| formula | symmetry | case | theory | result |
|---|---|---|---|---|
| Y₈ON₅ | No. 65 | - | MACE-MPA-0 (machine-learned potential) | B0 117 GPa |
| MgHg2ZnTe4 | R3m | neutral Hg-on-Zn antisite, 32-atom cell | r2SCAN | avg. 1NN radial relaxation around the defect (+ outward, − inward) 0.133 Å; largest host-atom relaxation distance 0.135 Å |